Simulation summary

In3AlO6 in P-6m2 / DFT (PBEsol) / electron band mass: 0.20 mₑ
Pt3NiO8 in R-3m / DFT-LDA (remark: doubtful) / electron band mass: 2.23 mₑ
CaLaAgTe3 in P21/m / PBEsol+D3(BJ) / electron band mass: 0.37 mₑ
Sc4AlAs3Se3 in Pmm2 / DFT (r2SCAN) / electron band mass: 1.40 mₑ